Simulation summary

tetragonal Ni4PdPt3 in No. 99, (110) slab, film thickness 3.8 Å / DFT (PBEsol) / mean distance to the closest neighbouring atom: 2.450 angstrom / z_max − z_min of the slab's atomic positions: 1.957 angstrom / separation of the closest pair of atoms: 2.296 angstrom
tetragonal AuCuMg8O10 in No. 83 / DFT (PBEsol) / electronic DOS in a window of about ±0.4 eV centered on the Fermi energy: 0.331 states/eV per atom